Computed values

| compound | space group | method | result |
|---|---|---|---|
| ReMoTe₄ | P6̄m2 | DFT (LDA) | average DOS within approximately ±0.2 eV of the Fermi level 0.660 states/eV per atom; largest local spin magnetic moment μ_spin 0.000 μ_B |
| Cu₃MgO₄ | P4mm | revTPSS | average DOS within approximately ±0.2 eV of the Fermi level 0.338 states/eV per atom |